Calculated properties

With r2SCAN, we obtain for a (110) film of MgAuIn (about 9 Å thick, with Cu for the outermost Au) a work function φ of 4.0 eV.
Calculations on SnZn$_{2}$Se$_{3}$S (Cm) with r2SCAN yield an electron band mass of 0.17 m_0.
With HSE12s, we obtain for an YTe$_{2}$(100) slab (P4/nmm) (11.0 Å film) (remark: doubtful: it includes the strain energy of another functional's geometry) a surface energy γ of 0.5 J/m2.
With HISS, we obtain for a thin film exposing the (100) face of AlGa$_{3}$Ba (about 11 Å thick) a work function φ of 3.6 eV.